Simulation summary

Within rev-vdW-DF2, the surface reaction CHC(O)O_ads → CO₂_ads + CH_ads over Cu(111) (remark: not checked against measurements) is found to have a ΔE_rxn (species adsorbed separately) of 0.04 eV.
Ca-Si co-doped wurtzite AlN with 8.33% Ca and 8.33% Si on the cation sites ((0001)-oriented film at -2% biaxial strain, single Al₄₀Ca₄Si₄N₄₈ special quasirandom structure) was studied in r2SCAN+rVV10 (remark: this method missed its lab check), where its high-frequency dielectric constant perpendicular to the c axis equals 4.31 and its high-frequency dielectric constant parallel to the c axis equals 4.54.
the L1_2 Al₃Sc(111) homojunction at an interfacial N coverage of 8.1 atoms nm⁻² (sequence from the lowest layer up, close-packed rows parallel, top and bottom leads aligned) was studied in LAK + Landauer transport (remark: the same calculation in r2SCAN missed its lab check on sharp joins of pure metals; an idealized interface; a lower structure may exist), where its RA product equals 2.52 fΩ m², its mean electron reflection probability equals 57.6 % and its area-normalised Landauer conductance, G/A equals 0.2288 ×10¹⁵ S/m².
the aqueous cleavage of the Si-N bond of SiF2-NH in the ring SiF2NH(SiH2NH)2 (a cluster model of silicon nitride) by water (3 further explicit waters, in pure water, an alternative to the lowest path found, associative path) was studied in ωB97M-V/SMD//B3LYP-D4 (remark: this method missed its lab check; ωB97M-V's Si-N barriers are far below those from measured etch rates), where its Gibbs free energy barrier at 25 °C (largest rise from the reactants or any preceding minimum) equals 57.0 kJ/mol.